DFT results

| compound | system | theory | remark | overall reaction energy per atom removed [eV] |
|---|---|---|---|---|
| β-ZrF4(100) | reaction Zr* + 4 F* + 4 SiBr4(g) → Zr vacancy + ZrBr4(g) + 4 SiFBr3(g) at a top Zr atom (originally bonded to 6 F), 1.54 nm² cell | rev-vdW-DF2//r2SCAN+rVV10 | r2SCAN+rVV10 missed its lab check on which materials etch | 1.49 |